We ran DFT (r2SCAN) on the (03-31) trigonal Nb3GaSi5 surface [P3121, No. 152] and found that its work function is 4.30 eV. We ran DFT (r2SCAN) on cubic CoHf2N4 [Fd-3m, No. 227] and found that its density is 9.15 g/cm³, its energy above competing phases is 436 meV/atom, its cohesive energy is 6.05 eV/atom and its states at Fermi level is 0.09 per eV per atom. We ran G0W0 from r²SCAN (with r²SCAN's spin-orbit coupling added) on orthorhombic Cs2Ag2SiTe4 [Ibam, No. 72] and found that its theoretical least direct gap by G0W0 with spin-orbit coupling is 2.41 eV and its theoretical excess of the least direct gap over the band gap by G0W0 with spin-orbit coupling is 0.07 eV. When tetragonal SrRu2Si2 [I4/mmm, No. 139] is calculated with DFT (r2SCAN), the volume is 18.4 Å³ per atom. When Sc2Pt5Al [Pbam] is calculated with DFT (r2SCAN), the shear modulus is 43 GPa and the Young's modulus is 120 GPa. We ran r²SCAN+rVV10 on WMoS4 [P-6m2] and found that its density is 6.25 g/cm³ and its energy above competing phases is 1 meV/atom. When orthorhombic yttrium trifluoride [Pnma, No. 62] is calculated with DD-r²SCANH with spin-orbit coupling, the theoretical band gap is 13.09 eV. We ran DFT (r2SCAN) on hexagonal Re3B4 [P63/mmc, No. 194] and found that its energy of formation is -0.17 eV per atom. We ran DFT (r2SCAN) on Cr23C6-type Fe23B6 and found that its density is 7.39 g/cm³, its energy above competing phases is 33 meV/atom, its cohesive energy is 5.10 eV/atom and its states at Fermi level is 0.51 per eV per atom. As measured, Fe23B6 (Fm-3m) has a density of 7.38 g/cm³ (cubic). We ran the study of a defect (r²SCAN, against HSE06's band edges) on manganese at the tin position (MnSn) in Ruddlesden-Popper barium orthostannate [I4/mmm, No. 139] and found that its defect's formation energy in mid-gap, under the growth that favours it is 0.21 eV. We ran DFT-PBEsol on monoclinic OsSb2Se [P21/c, No. 14] and found that its volume is 23.4 Å³ per atom. When Ta4WCN4 [C2] is calculated with DFT (r2SCAN), the net moment is 0.00 μB per atom. We ran r²SCAN+rVV10 on Cs3BAs2 [C2/c] and found that its shear modulus is 7 GPa and its Young's modulus is 18 GPa. We ran DD-RSH-CAM with spin-orbit coupling on AlTe [C2/m] and found that its theoretical excess of the least direct gap over the band gap by DD-RSH-CAM is 0.20 eV. We ran RPBE on the (100) tetragonal BiIn2Te4 surface [I4/m, No. 87] (remark: on (100), C next to Bi, O to Bi and In) and found that its barrier to splitting gaseous CO2 in RPBE is 2.34 eV and its transition-state energy for splitting CO2 in RPBE is 2.34 eV. When the (110) monoclinic CaAc2ZrTe6 surface [P21/c, No. 14] is calculated with r²SCAN+rVV10, the surface energy is 0.60 J/m².